formula; system; method; remark; result
LaF₃ surface with (0001) orientation; ligand transfer F* + AlH(CH3)2 → H* + AlF(CH3)2, which hands H to a top La atom (originally bonded to 9 F), periodic surface cell, 1.33 nm² in area; transition-state theory on ωB97M-V//r2SCAN+rVV10; "r2SCAN+rVV10 missed its lab check on barriers; a higher saddle may lie on the way; a lower path may exist; other bonds change too; the barrier may be largely the molecule's release from another site; the products lie above the transition state; the saddle may be that of another motion"; "log10(k/s⁻¹) from the adsorbed state at 150 °C 0.4; log10(k/s⁻¹) from the adsorbed state at 250 °C 2.5; log10(k/s⁻¹) from the adsorbed state at 350 °C 3.9"
uncovered Ge(100)-p(2×2) with buckled surface dimers; "reaction TiCl3* → TiCl2* + Cl* (further dissociation; following TiCl4 → TiCl3* + Cl*; the grafted Ti is bonded to two Ge of the surface), slab model with a 1.28 nm² lateral cell"; transition-state theory on r2SCAN+rVV10; "not checked against measurements; a spin crossing wasn't calculated"; "log₁₀ of the first-order rate constant for barrier crossing at 100 °C, in s⁻¹ -6.3; log₁₀ of the first-order rate constant for barrier crossing at 200 °C, in s⁻¹ -2.3; log₁₀ of the first-order rate constant for barrier crossing at 300 °C, in s⁻¹ 0.2; log₁₀ of the first-order rate constant for barrier crossing at 400 °C, in s⁻¹ 2.0"